Relaxed structures from a DFT study of these cases:
- a Ga dangling bond (backed by two As and one O) with Zn in place of the Ga near the interface of Al2O3 on cation-terminated In0.5Ga0.5As(001)
- a Ga dangling bond (backed by two As and one O) near the interface of Al2O3 on cation-terminated In0.5Ga0.5As(001)

They can include metastable forms and reference structures, such as a clean host or a free molecule. Learned potentials proposed many of the starting structures, and made any amorphous part.

A periodic cell (Al58As48Ga27HIn28O98Zn), relaxed in HSE06:
261
Lattice="11.849 0 0 0 11.7451 0 0.4268 0.5867 31.418" pbc="T T T"
In 6.513 5.639 0.026
In 0.499 0.102 0.075
Ga 9.088 3.131 0.076
O 7.877 10.586 0.123
Ga 2.67 3.304 0.235
In 11.419 6.613 0.272
In 6.15 0.053 0.461
Ga 2.931 9.164 0.846
Ga 8.974 9.271 0.842
As 4.405 4.727 1.525
As 7.661 1.807 1.659
As 10.271 4.703 1.652
As 1.699 1.668 1.833
As 1.554 7.469 1.823
As 7.543 7.46 1.755
As 10.567 10.768 1.878
As 4.449 10.619 2.012
In 0.067 3.222 3.12
In 5.951 3.266 3.086
Ga 9.046 0.366 3.222
Ga 3.122 6.083 3.184
Ga 8.909 6.07 3.244
In 6.024 8.961 3.295
In 0.104 9.115 3.319
Ga 3.034 0.345 3.397
As 1.708 4.636 4.633
As 7.661 10.54 4.628
As 4.493 1.797 4.722
As 10.342 1.836 4.714
As 7.546 4.629 4.698
As 4.362 7.587 4.733
As 10.327 7.57 4.677
As 1.707 10.547 4.795
In 6.068 0.246 6.137
In 0.125 6.127 6.12
Ga 8.988 9.075 6.135
In 11.919 0.314 6.167
Ga 3.066 3.22 6.159
Ga 8.954 3.227 6.187
In 6.005 6.138 6.174
Ga 3.057 9.08 6.23
As 7.621 1.728 7.646
As 1.698 1.757 7.633
As 4.418 4.674 7.645
As 10.362 4.685 7.62
As 1.678 7.598 7.647
As 7.609 7.63 7.621
As 10.341 10.548 7.615
As 4.457 10.556 7.639
Ga 3.071 0.28 9.088
Ga 8.994 0.262 9.104
In 6.026 3.209 9.104
In 11.944 3.214 9.111
Ga 3.059 6.139 9.099
Ga 8.998 6.161 9.071
In 6.025 9.083 9.123
In 11.925 9.082 9.093
As 7.636 4.7 10.549
As 1.677 10.559 10.541
As 4.436 1.743 10.569
As 10.366 1.724 10.581
As 1.681 4.707 10.572
As 4.44 7.578 10.575
As 10.359 7.595 10.574
As 7.628 10.548 10.581
In 6.072 0.318 12.043
Ga 3.061 3.233 11.998
Ga 9.005 3.236 12.014
Ga 8.979 9.048 12.027
Ga 3.023 9.05 11.968
In 11.961 0.262 12.071
In 6.066 6.147 12.071
In 11.956 6.157 12.086
As 4.417 10.517 13.358
As 1.681 1.825 13.479
As 7.655 1.821 13.512
As 4.449 4.657 13.496
As 10.378 4.655 13.544
As 10.343 10.49 13.49
As 7.667 7.595 13.57
As 1.682 7.657 13.552
Ga 3.099 0.284 14.755
Ga 9.043 0.297 14.9
Ga 3.077 6.13 14.928
In 6.014 9.153 14.885
In 6.016 3.226 15.037
In 11.959 3.23 15.083
Ga 9.046 6.091 15.06
In 11.833 9.015 15.067
As 1.627 10.72 16.22
As 4.532 1.484 16.339
As 7.479 10.77 16.302
As 4.508 7.591 16.368
As 10.434 1.609 16.49
As 1.791 4.712 16.478
As 7.684 4.614 16.565
As 10.409 7.456 16.677
Ga 2.906 9.066 17.417
Ga 8.766 9.113 17.501
Ga 3.084 2.91 17.636
Zn 8.597 2.591 17.707
In 6.391 6.473 17.803
In 0.435 0.497 18.023
O 1.539 8.009 18.158
In 6.056 0.344 18.293
In 0.525 6.194 18.284
O 7.381 8.171 18.389
O 1.63 2.135 18.586
O 7.789 1.391 18.952
O 4.343 3.335 18.955
O 2.828 10.018 19.099
O 8.769 10.151 19.125
O 3.374 6.021 19.521
O 4.335 0.697 19.616
Al 1.37 8.981 19.598
O 5.735 10.248 19.676
O 0.715 4.63 19.75
Al 4.583 4.841 19.797
O 6.067 5.843 19.788
Al 7.237 9.3 19.759
O 11.528 9.35 19.848
O 11.665 11.774 19.942
Al 1.17 2.968 20.069
Al 10.21 10.644 20.131
Al 4.048 10.787 20.159
O 11.82 6.973 20.464
Al 4.394 2.25 20.582
Al 8.021 1.46 20.738
O 11.477 2.509 20.803
O 6.288 2.211 20.912
Al 3.116 6.815 21.004
O 2.295 8.327 20.956
O 9.595 0.488 21.116
O 2.616 2.946 21.089
Al 0.477 5.522 21.238
O 7.217 8.212 21.193
Al 11.035 8.346 21.337
O 8.603 3.107 21.433
O 4.774 4.031 21.381
Al 6.218 6.718 21.358
O 9.618 9.538 21.41
Al 11.446 0.848 21.622
O 3.214 10.627 21.808
Al 10.319 3.285 21.935
Al 6.732 3.694 21.898
O 7.37 11.935 21.932
O 2.137 5.663 21.988
O 4.573 6.932 21.986
O 4.33 1.209 22.183
O 10.981 4.912 22.222
O 6.96 5.442 22.346
O 1.273 0.936 22.381
Al 3.09 4.09 22.438
O 9.922 7.39 22.463
Al 8.523 8.552 22.49
O 0.365 9.047 22.526
Al 2.18 9.255 22.473
Al 6.014 1.105 22.61
Al 9.011 11.493 22.801
Al 2.896 12.118 22.819
O 10.896 11.439 23.015
O 11.034 2.326 23.245
O 6.576 2.705 23.35
Al 10.308 6.031 23.485
O 1.63 3.751 23.609
O 2.906 8.103 23.631
O 4.179 4.764 23.696
O 8.578 9.961 23.659
Al 1.061 2.066 23.785
Al 3.83 6.567 23.805
O 7.628 7.687 23.828
Al 11.831 10.223 23.81
O 8.878 1.162 23.948
Al 7.314 5.984 24.032
O 1.812 10.33 24.065
O 8.98 5.175 24.235
O 6.202 0.474 24.38
O 2.817 1.288 24.361
O 11.776 6.359 24.439
Al 7.374 1.777 24.59
Al 1.208 5.111 24.727
O 5.295 6.818 24.741
Al 10.334 1.69 24.909
Al 8.198 8.943 25.089
Al 2.421 8.979 25.091
O 12.111 1.466 25.231
Al 5.06 4.678 25.243
O 6.822 4.798 25.24
O 2.652 5.944 25.25
O 11.048 9.559 25.234
O 6.378 9.556 25.395
O 9.497 7.568 25.548
Al 8.558 4.149 25.717
Al 11.423 7.772 25.701
O 10.262 3.369 25.792
Al 3.72 1.478 25.881
Al 5.418 8.17 25.895
Al 6.111 11.24 25.86
O 7.864 2.525 26.048
O 4.64 3.049 25.963
O 1.267 8.315 26.209
O 3.747 8.767 26.209
O 9.774 0.51 26.285
O 1.055 4.314 26.31
O 4.61 11.83 26.542
O 8.619 9.707 26.68
Al 10.31 10.514 26.69
Al 0.765 1.058 26.833
O 4.546 5.374 26.905
Al 2.638 5.114 27.016
O 2.418 1.495 27.119
Al 11.445 3.671 27.095
O 11.156 6.575 27.053
Al 9.393 6.663 27.054
O 6.588 7.484 27.084
O 12.121 11.186 27.055
O 6.979 12.062 27.215
O 8.729 5.061 27.253
Al 8.485 1.303 27.378
Al 2.624 8.102 27.589
Al 4.867 3.68 27.731
O 11.578 2.073 27.872
O 1.94 6.462 27.98
Al 7.653 8.853 28.024
Al 5.612 6.346 28.126
O 3.118 3.82 28.204
O 10.847 9.463 28.203
Al 12.13 6.213 28.445
O 4.186 7.574 28.399
O 6.084 9.714 28.441
Al 5.441 12.133 28.354
O 4.929 2.112 28.468
O 8.755 2.692 28.525
O 6.267 4.635 28.476
O 8.881 7.48 28.462
Al 0.395 10.414 28.603
Al 8.005 4.242 28.72
O 11.772 4.501 28.687
O 1.989 9.536 28.676
Al 3.1 1.964 28.752
O 9.264 12.086 28.841
O 3.739 11.913 29.138
Al 10.632 1.377 29.24
Al 10.011 8.488 29.449
Al 5.215 8.572 29.421
O 8.467 9.527 29.495
O 11.462 7.197 29.677
O 11.798 11.758 29.723
O 6.189 7.117 29.753
Al 3.053 10.484 29.752
Al 8.089 11.177 29.779
O 6.533 12.043 29.837
O 1.736 2.129 29.914
Al 0.653 3.533 30.018
O 8.315 4.76 30.441
O 10.9 2.675 30.554
O 4.198 9.385 30.574
H 4.144 3.25 30.682
O 1.5 4.638 31.071
O 10.45 8.798 31.177
O 2.171 10.784 31.239
